{"compound": "clean Ru(0001)", "system": "reaction Si(OH)(OtBu)3 → C12H27O4Si* + H* (by O-H scission; Si(OH)(OtBu)3 = tris(tert-butoxy)(hydroxy)silane) at a full inhibitor layer of butanethiol (bound by BuSH → C4H9S* + ½ H2; 5.7 per nm²), A = 1.57 nm², P = 10 Pa", "method": "transition-state theory on rev-vdW-DF2//r2SCAN+rVV10", "remark": "not checked against measurements; a surface atom is drawn up, over an unknown barrier; from a constrained structure, not a true saddle; the final products' energy is unknown; with estimated vibrations", "log10 of the net rate per site in s⁻¹, ignoring competing reactions (150 °C)": -84.1, "log10 of the net rate per site in s⁻¹, ignoring competing reactions (250 °C)": -68.5, "log10 of the net rate per site in s⁻¹, ignoring competing reactions (350 °C)": -57.8}